First-principles data

With r2SCAN+rVV10, we obtain for C15H12F2N4O (P-1) a formation enthalpy of -0.15 eV atom⁻¹.
With r2SCAN+rVV10, we obtain for PbScInCl6 (P312) a formation enthalpy of -1.78 eV atom⁻¹.
With r2SCAN+U, we obtain for NaLiMnO3 (C2/m) a formation enthalpy of -2.02 eV atom⁻¹.
With r²SCAN, we obtain for TaW3 (R-3m) a formation enthalpy of -0.08 eV atom⁻¹.
With r²SCAN, we obtain for NaTlS2 (R-3m) a formation enthalpy of -0.69 eV atom⁻¹.
With r2SCAN+rVV10, we obtain for FrTl4Cl5 (Immm) a formation enthalpy of -1.37 eV atom⁻¹.
Calculations on KGaI2 (Cm) with r2SCAN+rVV10 yield a formation enthalpy of -0.96 eV atom⁻¹.
With r²SCAN, we obtain for Nb2IrPd2 (Immm) a formation enthalpy of -0.46 eV atom⁻¹.